Calculated properties

r2SCAN+U predicts that chromium metaphosphate (space group P2_1/c) (remark: the magnetic order is undecided) has a max. atomic moment of 2.43 Bohr magnetons, a magnetization of 0.00 T and an energy by which FM order is favored over the best competing order of 0.0 meV per magnetic atom.